First-principles data

Within r²SCAN, barium lutetium iridium oxide (Ba₃Lu₂IrO₉) (P-3m1, No. 164) is found to have a mean Bader effective charge QB of Ba of 1.59 e, a mean Bader effective charge QB of Lu of 2.16 e, a mean Bader effective charge QB of Ir of 2.27 e and a mean Bader effective charge QB of O of -1.26 e.
Within r²SCAN, the Ni-Cu-Ga-Al compound NiCuGaAl (F-43m, No. 216) is found to have a mean Bader effective charge QB of Ni of -1.13 e, a mean Bader effective charge QB of Cu of -0.69 e, a mean Bader effective charge QB of Ga of 0.09 e and a mean Bader effective charge QB of Al of 1.73 e.
Within r²SCAN, Ac₃Ga₅SiO₁₄ (P3, No. 143) is found to have a mean Bader effective charge QB of Ga of 1.95 e, a mean Bader effective charge QB of Ac of 2.35 e, a mean Bader effective charge QB of Si of 3.30 e and a mean Bader effective charge QB of O of -1.44 e.
Within r2SCAN+rVV10, Bi₄Po₂O₉Br₂ (P4mm, No. 99) is found to have a mean Bader effective charge QB of Bi of 1.96 e, a mean Bader effective charge QB of Po of 2.33 e, a mean Bader effective charge QB of O of -1.23 e and a mean Bader effective charge QB of Br of -0.72 e.